Calculated properties

CuFeO7V2 (space group C2) by r2SCAN+U => averaged Cu self-IFC 64 N/m, averaged Fe self-IFC 208 N/m, averaged V self-IFC 678 N/m, averaged O self-IFC 223 N/m
Mn2S6Ta (space group C2/m) by r2SCAN+rVV10 => averaged Mn self-IFC 175 N/m, averaged Ta self-IFC 181 N/m, averaged S self-IFC 137 N/m
Hg2SiTe4 (space group I-4) by r2SCAN+rVV10 => averaged Hg self-IFC 59 N/m, averaged Si self-IFC 176 N/m, averaged Te self-IFC 104 N/m
P2S6V (space group P1) by r2SCAN+rVV10 => averaged V self-IFC 167 N/m, averaged P self-IFC 365 N/m, averaged S self-IFC 150 N/m
BeMgTe2 (space group Pmn2_1) by r2SCAN+rVV10 => averaged Mg self-IFC 89 N/m, averaged Be self-IFC 89 N/m, averaged Te self-IFC 115 N/m
LiYSe2 (space group R-3m) by r2SCAN meta-GGA => averaged Li self-IFC 14 N/m, averaged Y self-IFC 126 N/m, averaged Se self-IFC 90 N/m
BaY2S4 (space group Cmcm) by r2SCAN+rVV10 => averaged Ba self-IFC 82 N/m, averaged Y self-IFC 137 N/m, averaged S self-IFC 100 N/m
GeN4Sr4 (space group C2/c) by r2SCAN meta-GGA => averaged Sr self-IFC 114 N/m, averaged Ge self-IFC 341 N/m, averaged N self-IFC 151 N/m
YPt2B (space group P6222) by r2SCAN meta-GGA => averaged Y self-IFC 122 N/m, averaged Pt self-IFC 172 N/m, averaged B self-IFC 201 N/m
M-fergusonite LuNbO4 by r2SCAN meta-GGA => averaged Lu self-IFC 211 N/m, averaged Nb self-IFC 596 N/m, averaged O self-IFC 227 N/m
K3HoSi2O7 (space group P63/mcm) by r2SCAN meta-GGA => averaged K self-IFC 44 N/m, averaged Ho self-IFC 272 N/m, averaged Si self-IFC 745 N/m, averaged O self-IFC 282 N/m
Cu2ZnSiTe3S (space group Cm) by r2SCAN meta-GGA => averaged Cu self-IFC 69 N/m, averaged Zn self-IFC 78 N/m, averaged Si self-IFC 186 N/m, averaged Te self-IFC 135 N/m, averaged S self-IFC 145 N/m